At the transition-state theory on rev-vdW-DF2//r²SCAN+rVV10 level, the reaction O-H* + HfI4 → O-HfI3* + HI (first ligand exchange) on α-cristobalite SiO2(101) terminated by 4.9 non-geminal single silanol groups per nm² (1.63 nm² cell) (remark: r2SCAN+rVV10 missed its lab check on barriers; a lower path may exist; the products lie above the transition state) shows a log10 of the surface reaction rate constant in s⁻¹, starting from the adsorbed state, at 400 °C of 9.5. At the transition-state theory on rev-vdW-DF2//r²SCAN+rVV10 level, the reaction N-H* + TiCl4 → N-TiCl3* + HCl (first ligand exchange) on AlN(10-10) surface terminated by one NH2 per top-layer Al and one H per top-layer N (0.93 nm² cell) (remark: r2SCAN+rVV10 missed its lab check on barriers; other bonds change too; the products lie above the transition state) shows a log10 of the surface reaction rate constant in s⁻¹, starting from the adsorbed state, at 100 °C of 6.7, a log10 of the surface reaction rate constant in s⁻¹, starting from the adsorbed state, at 200 °C of 7.9, a log10 of the surface reaction rate constant in s⁻¹, starting from the adsorbed state, at 300 °C of 8.7 and a log10 of the surface reaction rate constant in s⁻¹, starting from the adsorbed state, at 400 °C of 9.2.